Computed values

## L12 Cu3Au in Pm-3m
PBE results
lowest optical phonon frequency at Γ (imaginary shown as negative): 113.5 1/cm

## half-Heusler MnPtSn in F-43m, 6 GPa
MACE-MPA-0 (machine-learned potential) results
lowest optical phonon frequency at Γ (imaginary shown as negative): 161.6 1/cm

## half-Heusler NbCoSb in F-43m
PET-OMAD-S (machine-learned potential) results
lowest optical phonon frequency at Γ (imaginary shown as negative): 191.9 1/cm

## InSnTe2 in P4/mmm, -1% biaxial strain in the (001) plane
PBEsol results
lowest optical phonon frequency at Γ (imaginary shown as negative): 31.56 1/cm

## hexagonal TaP in P-6m2, (0001) plane strained biaxially by -1.2%
PET-OMat-S (machine-learned potential) results
lowest optical phonon frequency at Γ (imaginary shown as negative): 343.0 1/cm

## B20 RuSi, (001) plane strained biaxially by +1%
PET-MAD-S 1.6 (machine-learned potential) results
lowest optical phonon frequency at Γ (imaginary shown as negative): 135.4 1/cm

## ZrSSe, isolated sheet
PET-OMat-S (machine-learned potential) results
lowest optical phonon frequency at Γ (imaginary shown as negative): 94.26 1/cm

## rhombohedral InSbSe2Te in R3m, (0001) plane strained biaxially by +1%
MACE-MPA-0+D3(BJ) (machine-learned potential) results
lowest optical phonon frequency at Γ (imaginary shown as negative): 42.23 1/cm